{"formula": "vacuum-separated HfO2 (011) slab containing 8 cation planes and constructed from the non-centrosymmetric orthorhombic structure (space group Pca2_1)", "case": "polarization along c, per 37 Å² cell: 3 H2O on each side, 1 H⁺ removed from the positive side and added to the negative side", "xc": "PBEsol on r2SCAN+rVV10 geometries", "remark": "not checked against measurements; some molecules are loosely bound and turn easily; sensitive to the arrangement of H", "vacuum level difference between the polar faces (positive minus negative) [eV]": -0.15}
{"formula": "vacuum-separated Hf0.5Zr0.5O2 (101) slab containing 4 cation planes and constructed from the non-centrosymmetric orthorhombic structure (space group Pca2_1)", "case": "P ∥ c, alternating Hf/Zr planes, 1 × (OH⁻ on the P+ face, H⁺ on the P− face) adsorbed per 37 Å²", "xc": "r2SCAN on r2SCAN+rVV10 geometries", "remark": "not checked against measurements; sensitive to the arrangement of H", "vacuum level difference between the polar faces (positive minus negative) [eV]": -0.21}
{"formula": "a free-standing (001) film of 8 cation layers cut from polar orthorhombic (Pca21) ZrO2", "case": "polar axis c, with 1 × (OH⁻ added on the positive face and H⁺ added on the negative face) per 27 Å² cell", "xc": "r2SCAN on r2SCAN+rVV10 geometries", "remark": "not checked against measurements; sensitive to the arrangement of H", "vacuum level difference between the polar faces (positive minus negative) [eV]": 0.12}